ωB97M-V/SMD//B3LYP-D4 with no outer waters run on [TaCl2(OH)4]⁻ dissolved in water, octahedral, singlet finished: Ta–Cl Wiberg BO = 0.54, smallest WBI between Ta and coordinated OH⁻ = 0.87, highest WBI among the Ta–OH bonds = 0.89
ωB97M-V/SMD//B3LYP-D4 with no outer waters run on [TaOCl(OH)3(H2O)]⁻ dissolved in water, distorted octahedral, singlet finished: Ta–Cl Wiberg BO = 0.31, Ta–oxo Wiberg bond index = 1.68, smallest WBI between Ta and coordinated OH⁻ = 0.76, highest WBI among the Ta–OH bonds = 0.83, Ta–OH2 Wiberg bond index = 0.29